DFT results

| formula | symmetry | case | theory | remark | result |
|---|---|---|---|---|---|
| scandium hafnium oxide Sc₂HfO₅ | #15 | (10-1) surface, against: GaAs | band alignment (HSE06, as a correction to r²SCAN) | about 0.6 eV more on a face of like energy | barrier height for electron injection from GaAs (HSE06) 1.79 eV |
| Cs₂IPrTe₂(01-12) | #164 | against: GaAs | band alignment (HSE06, as a correction to r²SCAN) | 4f levels left out | barrier height for electron injection from GaAs (HSE06) 1.49 eV; HSE06 valence band offset (hole barrier) from GaAs -0.56 eV; minimum band offset relative to GaAs (HSE06) -0.56 eV |
| Gd2TiO5 | Pnma | (210) surface, against: GaAs | band alignment (HSE06, as a correction to r²SCAN) | - | barrier height for electron injection from GaAs (HSE06) 1.96 eV; HSE06 valence band offset (hole barrier) from GaAs 1.90 eV; limiting energy barrier from GaAs at the lowest-energy facet with the HSE06 hybrid functional 1.90 eV |